Computed values

Formula & Space group & System & Theory & Remark & Surface energy γ [J/m^2] \\
\hline
ZnMg$_3$O$_4$ & Imm2, #44 & (100) face, film thickness 3.5 Å & vdW-DF-C09 & doubtful: it includes the strain energy of another functional's geometry & 1.45 \\
Y$_3$C$_2$ & R$\bar{3}$m, #166 & (11$\bar{2}$0) face, film thickness 9.0 Å & r2SCAN+SOC & - & 1.57 \\